rVV10 gives a N-on-O substitution (N(O)) (site 2 of 3) in orthorhombic chromic anhydride [Ama2] (4.17% N-doped) a net spin magnetic moment per cell of 1 Bohr magnetons and a maximum spin magnetic moment on a single atom of 0.418 Bohr magnetons.

PBEsol predicts that the (110) face of B3 magnesium selenide (d_slab = 12.6 Å) has an ionization potential of 6.31 eV.